When the reaction O-Ta(NMe2)4* + H2O + H2O → O-Ta(NMe2)3(OH)* + HNMe2 + H2O (co-reactant's ligand exchange; following O-H* + Ta(NMe2)5 → O-Ta(NMe2)4* + HNMe2; the grafted Ta is bonded to one O of the surface) on α-cristobalite SiO2(101) surface with 4.9 single silanol groups/nm² (simulation cell of area 1.63 nm²) is calculated with r²SCAN+rVV10, the highest occupied level of the slab relative to the vacuum level before the reaction is -5.08 eV, the lowest unoccupied eigenvalue of the slab prior to the step (E_vac = 0) is -1.26 eV and the Δμz per cell at the TS relative to the surface before reaction (z along the outward normal) is 0.07 e Å.